Within RPBE//rev-vdW-DF2, the reaction Ru(EtCp)(dmpd)* + O* → Ru(cyclo[C(CHCH3)CHCHCHCH])(dmpd)* + OH* on Ru(0001) precovered with 7.5 O per nm² (1.59 nm² cell, dmpd: 2,4-dimethylpentadienyl) (remark: the barrier may be too high, as the path starts above the reactants' lowest state) is found to have an activation energy Ea (reference: reactants adsorbed separately) of 0.85 eV.

TiCl4* + AlH2* -> AlH2Cl* + TiCl3* on γ-TiAl(110) with Al termination was studied in optB88-vdW//rev-vdW-DF2 (remark: the same calculation in rev-vdW-DF2 missed its lab check), where its activation energy Ea (reference: reactants adsorbed separately) equals 0.40 eV.

Within optB88-vdW//rev-vdW-DF2, MoO2Cl2* + Si* → MoO2Cl* + SiCl* over Mo(110) at an Si precoverage of 10.7 per nm² (1.12 nm² of surface per periodic cell) (remark: the same calculation in rev-vdW-DF2 missed its lab check on clean surfaces' barriers; an adsorbed state may be short-lived; the surface itself rearranges) is found to have an activation energy Ea (reference: reactants adsorbed separately) of 0.83 eV.

Within RPBE//rev-vdW-DF2, the step NH3* + F* → NH2* + HF* on the Ru/Si-terminated (110) facet of RuSi in the CsCl structure is found to have an activation energy Ea (reference: reactants adsorbed separately) of 1.39 eV.

Within RPBE//rev-vdW-DF2, the reaction Cu(C2H5)* + H* → Cu* + C2H6* on Al-terminated θ-CuAl2(001) (remark: a lower minimum lies just before the saddle) is found to have an activation energy Ea (reference: reactants adsorbed separately) of 0.70 eV.

Within optB88-vdW//rev-vdW-DF2, the reaction of adsorbed Si3H8 with adsorbed I to form adsorbed SiH3SiH2SiH2 and HI on the Si-terminated (210) surface of TiSi (lattice constants b < c < a) (remark: the same calculation in rev-vdW-DF2 missed its lab check; an adsorbate has partly split) is found to have an activation energy Ea (reference: reactants adsorbed separately) of 1.24 eV.

Within optB88-vdW//rev-vdW-DF2, the surface step RhCl(CO)2* + H* → Rh(CO)2* + HCl* on the Al/Rh-terminated (110) face of RhAl (remark: the same calculation in rev-vdW-DF2 missed its lab check; only an estimate, as no saddle converged) is found to have an activation energy Ea (reference: reactants adsorbed separately) of 1.63 eV.

the reaction H2* + Cl* → HCl* + H* on Rh(111) precovered with 4.0 Cl per nm² (1.01 nm² cell) was studied in optB88-vdW//rev-vdW-DF2 (remark: the same calculation in rev-vdW-DF2 missed its lab check on clean surfaces' barriers; a stray imaginary mode, so a lower structure may lie near; DFT didn't follow the whole path; the top lies below the separated reactants or products), where its activation energy Ea (reference: reactants adsorbed separately) equals 0.33 eV.

Within RPBE//rev-vdW-DF2, the reaction acac* + CH3OH* → Hacac* + CH3O* on Ir(211) (Hacac: acetylacetone (enol), acac: acetylacetonate) is found to have an activation energy Ea (reference: reactants adsorbed separately) of 0.67 eV.

Within r2SCAN+rVV10//rev-vdW-DF2, the migration of one CH3CH(CH2)CH3 group from surface-bound Al(CH3CH(CH2)CH3)3Br to surface-bound TiBr3 to produce Al(CH3CH(CH2)CH3)2Br* and Ti(CH3CH(CH2)CH3)Br3* on the Al-terminated Al3Ti(110) slab (remark: the same calculation in rev-vdW-DF2 missed its lab check; may include the slab's own magnetism; the program warned about an electronic state) is found to have an activation energy Ea (reference: reactants adsorbed separately) of 0.70 eV.

Within rev-vdW-DF2, the reaction SiH4* + F* → SiH3* + HF* on Si-terminated PtSi(011) (axes b < a < c) (remark: this method missed its lab check) is found to have an activation energy Ea (reference: reactants adsorbed separately) of 1.85 eV.

Within RPBE//rev-vdW-DF2, *WOF4 + *H → *WOF3 + *HF on W(110) (remark: the saddle is only one stage's, and another may be higher; a lower path, on which other bonds change too, may exist; DFT didn't follow the whole path) is found to have an activation energy Ea (reference: reactants adsorbed separately) of 2.21 eV.

Within r2SCAN+rVV10//rev-vdW-DF2, the reaction CH3N(CH3)CH2C(CH3)(O)O* + O* → CH3N(CH2)CH2C(CH3)(O)O* + OH* on Cu(111) (remark: the same calculation in rev-vdW-DF2 missed its lab check) is found to have an activation energy Ea (reference: reactants adsorbed separately) of 1.18 eV.

Within optB88-vdW//rev-vdW-DF2, the reaction NiCp2* + H* → Ni(Cp)* + CpH* on Ni-terminated δ-Ni2Si(100) (axes b < a < c) (remark: the same calculation in rev-vdW-DF2 missed its lab check; the path may rise further; only an estimate, as no saddle converged) is found to have an activation energy Ea (reference: reactants adsorbed separately) of 1.17 eV.

Within r2SCAN+rVV10//rev-vdW-DF2, the reaction Nb(CH3O)5* + H* → Nb(CH3O)4* + CH3OH* on Si-terminated NbSi2(10-12) (remark: the same calculation in rev-vdW-DF2 missed its lab check; the barrier may be far too high, as the path may not begin at the reactant's lowest pose) is found to have an activation energy Ea (reference: reactants adsorbed separately) of 1.55 eV.

the surface step H2O* + I* → HI* + OH* on the Co/Si-terminated (100) face of CoSi was studied in r2SCAN+rVV10//rev-vdW-DF2 (remark: the same calculation in rev-vdW-DF2 missed its lab check; the slab's lower magnetic state isn't used), where its activation energy Ea (reference: reactants adsorbed separately) equals 0.77 eV.

Within RPBE//rev-vdW-DF2, the surface reaction Ir(CH2CHCH2)(CO)3(ads) + H(ads) → Ir(CO)3(ads) + CH3CHCH2(ads) on Si-terminated IrSi(011) (lattice parameters b < a < c) (remark: a much lower path may exist; DFT didn't follow the whole path) is found to have an activation energy Ea (reference: reactants adsorbed separately) of 1.61 eV.

Within r2SCAN+rVV10//rev-vdW-DF2, the surface reaction Al(CH3)2Cl(ads) + TaCl5(ads) → Al(CH3)2Cl2(ads) + TaCl4(ads) on Al-terminated Al3Ta(110) (remark: the same calculation in rev-vdW-DF2 missed its lab check; further bonds break past the saddle) is found to have an activation energy Ea (reference: reactants adsorbed separately) of 0.78 eV.

Within RPBE//rev-vdW-DF2, the reaction Ni(EtCp)2* + H* → Ni(EtCp)* + EtCpH* on Ni/Si-terminated NiSi(111) (EtCpH: 1-ethylcyclopentadiene) (remark: the path may rise further; only an estimate, as no saddle converged) is found to have an activation energy Ea (reference: reactants adsorbed separately) of 1.89 eV.

Within optB88-vdW//rev-vdW-DF2, the conversion of adsorbed Ni(tmeda)Cl2 and adsorbed Al(C2H5)2 to adsorbed Ni(tmeda)Cl and adsorbed Al(C2H5)2Cl on the Al/Ni termination of NiAl(110) (tmeda: tetramethylethylenediamine) (remark: the same calculation in rev-vdW-DF2 missed its lab check; further bonds break past the saddle) is found to have an activation energy Ea (reference: reactants adsorbed separately) of 0.11 eV.

the reaction Al(C2H5)3Cl* + ScCl2* → Al(C2H5)2Cl* + Sc(C2H5)Cl2* on Al/Sc-terminated Al3Sc(111) was studied in rev-vdW-DF2 (remark: this method missed its lab check; the saddle is only one stage's, and another may be higher; DFT didn't follow the whole path), where its activation energy Ea (reference: reactants adsorbed separately) equals 0.22 eV.

Within r2SCAN+rVV10//rev-vdW-DF2, the reaction Mo(NH2)Cl3* + H* → Mo(NH2)Cl2* + HCl* on Mo/N-terminated β-Mo2N(001) (remark: the same calculation in rev-vdW-DF2 missed its lab check; may include the slab's own magnetism; the program warned about an electronic state; only an estimate, as no saddle converged) is found to have an activation energy Ea (reference: reactants adsorbed separately) of 2.74 eV.

*CH3OH + *Cl → *CH3O + *HCl on Ni(111) was studied in RPBE//rev-vdW-DF2, where its activation energy Ea (reference: reactants adsorbed separately) equals 1.32 eV.

the reaction MoCl5* + Si* → MoCl4* + SiCl* on Si-terminated tetragonal MoSi2(112) precovered with 16.9 Si per nm² (1.24 nm² cell) was studied in optB88-vdW//rev-vdW-DF2 (remark: the same calculation in rev-vdW-DF2 missed its lab check on clean surfaces' barriers; the surface itself rearranges; the layer rearranges into a lower form than its reference; the layer has a lower arrangement that the search missed), where its activation energy Ea (reference: reactants adsorbed separately) equals 0.70 eV.

Within RPBE//rev-vdW-DF2, the HCl* + O* → OH* + Cl* step on the Al/Co-terminated (110) facet of CoAl is found to have an activation energy Ea (reference: reactants adsorbed separately) of 0.18 eV.